Computed values

1. Ga5NaS9 in No. 1, middle one of the dopant pairs: PBEsol computed max. energy gap near E_F 1.678 eV, computed energy gap between occupied and unoccupied states 1.678 eV